{"compound": "Y3CuPd2In3", "space_group": "P-6", "method": "TM", "enthalpy of formation [eV per atom]": -0.70}
{"compound": "YInO3", "space_group": "Pna21", "method": "MACE-MPA-0 (machine-learned potential)", "bulk modulus [GPa]": 139}